Q: What does the Bethe-Salpeter equation (on r2SCAN's bands, from G0W0's gap) give for VSbO4 (Pnna) (gap: G0W0)?
A: The computed first bright exciton energy (based on the G0W0 gap) is 2.78 eV.

Task: estimate the the Bethe-Salpeter equation (on r2SCAN's bands, from G0W0's gap) result for Si8B2As4O25 (R3, #146) (gap: G0W0).
Answer: computed first bright exciton energy (based on the G0W0 gap) 5.33 eV

Task: estimate the the Bethe-Salpeter equation (on r2SCAN's bands, from G0W0's gap) result for sodium oxide (P42/mnm, #136) (gap: G0W0).
Answer: computed first bright exciton energy (based on the G0W0 gap) 2.57 eV

Q: What does the Bethe-Salpeter equation (on r2SCAN's bands, from G0W0's gap) give for InRbSiO4 (Pna21, #33) (gap: G0W0)?
A: The computed first bright exciton energy (based on the G0W0 gap) is 5.62 eV.